| crystal | symmetry | case | functional | DOS within ~0.4 eV of E<sub>F</sub> [states/eV per atom] |
|---|---|---|---|---|
| ε-tantalum nitride | P-62m | K<sub>Ta</sub> defect (6-fold site), 1-in-18 replacement | r²SCAN | 0.177 |
| Cs<sub>3</sub>Bi<sub>2</sub> | C2/c | - | HSE06 | 0.846 |